{"formula": "BaCa3Se4", "sg": "Imma, orthorhombic", "xc": "EV93", "hole conductivity effective mass (directional harmonic mean) [mₑ]": 0.533}
{"formula": "CaBi2HfO6", "sg": "P-6m2, hexagonal", "xc": "B3PW91", "energy at which optical absorption first reaches 10 per micrometre [eV]": 4.146, "reflectivity R(λ = 589 nm) [%]": 16.11, "refractive index at 589 nm": 2.341, "imaginary refractive index (589 nm)": 0.012, "refractive index at 193 nm": 2.619, "imaginary refractive index (193 nm)": 0.810}
{"formula": "MnIr3", "sg": "Cmcm, orthorhombic", "xc": "vdW-DF2", "electronic DOS in a window of about ±0.4 eV centered on the Fermi energy [states/eV per atom]": 1.006, "maximum local spin moment [μ_B]": 1.764}
{"formula": "VSnTeS2Se", "sg": "Cm, monoclinic", "case": "using the NbSnTeS2Se cell parameters", "xc": "r²SCAN", "net magnetic moment μ [μB/atom]": 0.19}
{"formula": "HfZrSe2Te2", "sg": "P-3m1, trigonal", "case": "biaxially strained by +1% in the (0001) plane", "xc": "rev-vdW-DF2", "electronic DOS in a window of about ±0.4 eV centered on the Fermi energy [states/eV per atom]": 0.262, "total energy per atom referenced to zero strain [meV per atom]": 1.722, "direction-averaged in-plane stress σip (positive for tension) [GPa]": 0.976}
{"formula": "La2Ru2SnSi", "sg": "P4mm, tetragonal", "xc": "PBEsol", "average volume per atom [Å^3/atom]": 22.5}
{"formula": "BaPdS2", "sg": "Cmcm, orthorhombic", "case": "biaxially strained by -2% in the (001) plane", "xc": "PBEsol", "electron band mass [mₑ]": 0.53}
{"formula": "In3Se2S2", "sg": "C2/m, monoclinic", "xc": "MACE-MPA-0 (machine-learned potential)", "remark": "without LO-TO splitting", "ω_max(Γ) [1/cm]": 232}